First-principles data

RPA@r2SCAN gives tetragonal niobium nickel germanide (NbNiGe) in P4/nmm, no. 129 a formation energy per atom of -0.48 eV atom⁻¹. DFT-PBEsol gives monoclinic Ni2AgCu5 intermetallic in C2/m, no. 12 (uniaxial strain ∥ [001]: +3%, transverse dimensions constant) a net magnetic moment μ of 0.01 μ_B/atom. DFT-PBEsol gives rhombohedral HgMn3S2Se2 in R3m, no. 160 a cell volume per atom of 23.9 Å³/atom. DFT-r2SCAN predicts that rhombohedral Cu4ZnGa3 intermetallic in R-3m, no. 166 has a formation energy per atom of -0.01 eV atom⁻¹. DFT-HSE06 predicts that monoclinic Zn2Sb2O7 in C2/m, no. 12 has a shortest Sb–X distance (X in the first shell) of 1.894 Å and a longest Sb bond length in the first coordination shell of 2.014 Å. DFT-PBEsol gives orthorhombic vanadium chromium gallium boride (VCr2GaB4) in Pmmm, no. 47 a cell volume per atom of 8.7 Å³/atom. HISS predicts that BaAuP in I-4m2 (remark: without LO-TO splitting) has a highest Γ-point phonon frequency of 341 cm-1. SevenNet-0 (machine-learned potential) gives monoclinic barium zirconium lead oxide (Ba2ZrPbO6) in C2/m, no. 12 a Debye temperature from elastic constants of 365.6 K. DFT-PBEsol predicts that monoclinic lead cadmium tin selenide (PbCdSn4Se6) in P2/m, no. 10 (under 6 GPa) has a cell volume per atom of 23.9 Å³/atom. PET-MAD-S 1.6 (machine-learned potential) predicts that Na2ZnBr4 in Cmmm (+1% biaxial strain in the (001) plane) has an elastic strain energy of 0.589 meV atom⁻¹ and an average of the two in-plane principal stresses (tension taken as positive) of 0.329 GPa. DFT-r2SCAN gives CoNiFe6 in Cmmm (+2.25% shear strain between [010] and [100]) a ⟨d_NN⟩ of 2.435 Å, a shortest Fe–X distance (X in the first shell) of 2.431 Å and a longest Fe bond length in the first coordination shell of 2.491 Å. DFT-r2SCAN predicts that monoclinic lithium magnesium yttrium sulfide (Li2MgY3S6) in C2/m, no. 12 (shear strain of +1.5% between the [001] and [010] directions) has a ⟨d_NN⟩ of 2.669 Å, a shortest S–X distance (X in the first shell) of 2.628 Å and a longest S bond length in the first coordination shell of 2.770 Å.